## initially bare Cu(111), then modified (added I: 4.6 per nm²), recoil ejection of CuI from the surface, kick along the outward normal to the group CuI as a whole with ligands that it shared with its neighbours, which has 9 Cu-Cu and 2 I-Cu bonds to the surface and whose Cu lies 2.22 Å below the highest atom, 0.66 nm² cell at 0 K, one trajectory after a recoil of 6.109 eV
r2SCAN molecular dynamics results
restoring force on CuI at 190.18 fs: 0.57 eV/Å
restoring force on CuI at 226.05 fs: 0.58 eV/Å
restoring force on CuI at 261.74 fs: 0.56 eV/Å
restoring force on CuI at 309.57 fs: 0.74 eV/Å
restoring force on CuI at 363.38 fs: 0.84 eV/Å
restoring force on CuI at 429.15 fs: 0.55 eV/Å